Crystal  Symmetry  Case  Theory  Remark  Result
SrCaTiRuO6  Pmmm  -  DFT-PBE  -  volume 12.0 Å3/atom
ordered Sn₀.₅Si₀.₅O₂  #5  -  PBE+D3  -  electron band mass 0.65 mₑ
AgBiS₂  #166  neutral missing Ag atom (v_Ag), 28-atom cell, chemical potentials of the pure elements  r²SCAN+rVV10  doubtful: it includes the strain energy of another functional's geometry  energy of formation 0.44 eV
K4BePAs  R3m  neutral Be-on-P antisite, 28-atom cell  DFT-PBE  doubtful  net spin magnetisation per cell 3 Bohr magnetons; maximum site-projected spin moment 0.400 Bohr magnetons